First-principles data

zinc-blende boron nitride, carbon–vacancy defect pair (C_N–Va_B), charge 0, spin 1, about C3v symmetry, nucleus: B with 4 N at 1.53 to 1.58 Å, 1.53 Å from the atom with the most spin, mean of 3 alike by r2SCAN on HSE06 geometries (remark: in a test radical the isotropic part was over 25% off the all-electron value) → isotropic ¹¹B hyperfine coupling a -9.50 MHz, axial ¹¹B hyperfine coupling b (A∥ = a + 2b) 1.11 MHz
wurtzite AlN [P63mc], B on Al's site next to Ga on Al's site, charge +1, spin 1/2, about C1 symmetry, nucleus: B with 3 N at 1.52 to 1.53 Å, part of the defect, 2.7 Å from the atom with the most spin by r2SCAN on HSE06 geometries (remark: in a test radical the isotropic part was over 25% off the all-electron value) → isotropic ¹¹B hyperfine coupling a -0.88 MHz, axial ¹¹B hyperfine coupling b (A∥ = a + 2b) 0.63 MHz
rock-salt magnesium oxide, boron–hydrogen defect pair (B_Mg–H_i), charge +1, spin 1/2, about Cs symmetry, nucleus: B with 3 O at 1.47 to 1.51 Å, 1 H at 1.56 Å and 3 Mg at 2.49 to 2.52 Å, part of the defect and with the most spin by DD-PBE0 on HSE06 geometries (remark: this charge is never the stable one) → isotropic ¹¹B hyperfine coupling a 347 MHz, axial ¹¹B hyperfine coupling b (A∥ = a + 2b) 32.7 MHz, quadrupole coupling eQVzz/h of ¹¹B -0.68 MHz, net spin on the atom (in its Voronoi cell) 0.338 electrons
3C-silicon carbide [F-43m], boron–boron defect pair (B_C–B_Si), 3C polytype, charge -1, spin 1/2, about C3v symmetry, nucleus: B with 3 C at 1.70 Å, part of the defect, 2.06 Å from the atom with the most spin by PBEsol on HSE06 geometries → isotropic ¹¹B hyperfine coupling a 11.5 MHz, axial ¹¹B hyperfine coupling b (A∥ = a + 2b) 14.6 MHz, quadrupole coupling eQVzz/h of ¹¹B 1.62 MHz, net spin on the atom (in its Voronoi cell) 0.186 electrons
carbon (C) [Fd-3m], boron–boron defect pair (B_C–B_C), charge -1, spin 1/2, about D3d symmetry, nucleus: B with 3 C at 1.56 Å and 1 B at 1.77 Å, part of the defect and with the most spin, mean of 2 alike by PBEsol on HSE06 geometries → isotropic ¹¹B hyperfine coupling a 21.2 MHz, axial ¹¹B hyperfine coupling b (A∥ = a + 2b) 25.7 MHz, quadrupole coupling eQVzz/h of ¹¹B 1.68 MHz, net spin on the atom (in its Voronoi cell) 0.269 electrons